[hybrid DFT (HSE06)] IrAt₃ [C2/m, #12]: calculated band gap = 1.69 eV
[r²SCAN+rVV10] Na₃CmI₆ [C2, #5]: average volume of sodium atoms by Bader partitioning = 10.0 Å³, Bader basin volume averaged over Cm sites = 21.5 Å³, average volume of iodine atoms by Bader partitioning = 53.9 Å³
[DFT (r2SCAN)] Tl₃Cu₂F₇ [I4/mmm, #139]: N(EF) including spin-orbit coupling = 0.15 per eV per atom
[DFT (r2SCAN)] TaNb₂B₂ [P4/mbm, #127]: average volume of tantalum atoms by Bader partitioning = 14.9 Å³, average volume of niobium atoms by Bader partitioning = 13.2 Å³, average volume of boron atoms by Bader partitioning = 11.0 Å³